Calculated properties

With r²SCAN, we obtain for a neutral Ag vacancy in chalcopyrite AgInS2 (I-42d) (Ag-rich) a unrelaxed formation energy of 1.29 eV.
Calculations on a neutral niobium vacancy in Nb5Ga3 (I4/mcm, tetragonal) (4b position, fractional coordinates (0, 0.5, 0.25), niobium-rich conditions) with r²SCAN yield a unrelaxed formation energy of 2.80 eV and a change of net moment of 0.0 μB.
With r²SCAN, we obtain for a neutral Ga vacancy in Ag2Ga2SeS3 (C2) (Ga-rich) a unrelaxed formation energy of 5.07 eV and a change of net moment of 1 μB.
Calculations on a neutral gallium vacancy in Ga4Sb3As (P-43m, cubic) (gallium chemical potential at its upper limit) with r2SCAN+rVV10 yield a unrelaxed formation energy of 2.79 eV.
With r²SCAN, we obtain for a neutral iron vacancy in Y2Fe17C3 (R-3m, rhombohedral) (9d site (0.5, 0, 0.5), Fe-rich conditions) a unrelaxed formation energy of 2.37 eV and a change of net moment of -2.4 μB.
Calculations on a neutral yttrium vacancy in YAP (YAlO3) (yttrium chemical potential at its upper limit) with r²SCAN yield a unrelaxed formation energy of 15.21 eV and a change of net moment of 3 μB.
With r²SCAN, we obtain for a neutral rhodium vacancy in ZnRh2O4 (Fd-3m, cubic) (rhodium chemical potential at its upper limit) a unrelaxed formation energy of 3.59 eV and a change of net moment of 1 μB.
With r²SCAN, we obtain for a neutral aluminum vacancy in D0a Cu3Al (aluminum chemical potential at its upper limit) a unrelaxed formation energy of 2.14 eV and a change of net moment of 0.0 μB.
Calculations on a neutral aluminum vacancy in Pu4Fe3Al16 (P4/mmm, tetragonal) (4j site at (0.28, 0.28, 0), Al-rich conditions) with r²SCAN (remark: ends as Fe on Al's site beside a vacancy of Fe) yield a unrelaxed formation energy of 2.46 eV and a change of net moment of 1.6 μB.
Calculations on a neutral Rh vacancy in CaRhSn2 (Cmcm) (Rh-rich) with r²SCAN yield a unrelaxed formation energy of 1.89 eV and a change of net moment of 0.0 μB.
With r2SCAN+rVV10, we obtain for a neutral cesium vacancy in Cs3CeHo2Te6 (C2/m, monoclinic) (2a position, fractional coordinates 0, 0, 0, cesium-rich environment) a unrelaxed formation energy of 2.39 eV.
Calculations on a neutral Al vacancy in Y10NiAl3 (P63/mmc) (Al-rich) with r²SCAN yield a unrelaxed formation energy of 2.27 eV and a change of net moment of -1.5 μB.
With r²SCAN, we obtain for a neutral boron vacancy in alpha-WB (I41/amd, tetragonal) (boron chemical potential at its upper limit) a unrelaxed formation energy of 0.43 eV and a change of net moment of 0.0 μB.
With r²SCAN, we obtain for a neutral W vacancy in CuWO4 (P-1) (W-rich) a unrelaxed formation energy of 16.96 eV and a change of net moment of 0.0 μB.
Calculations on a neutral oxygen vacancy in Mg3TeO6 (R-3, rhombohedral) (Wyckoff site 18f, x = 0.03, y = 0.19, z = 0.88, O-rich chemical potential) with r²SCAN yield a unrelaxed formation energy of 4.92 eV and a change of net moment of 0.0 μB.
With r²SCAN, we obtain for a neutral Zn vacancy in chalcopyrite ZnSnP2 (I-42d) (Zn-rich) a unrelaxed formation energy of 3.56 eV and a change of net moment of 0.0 μB.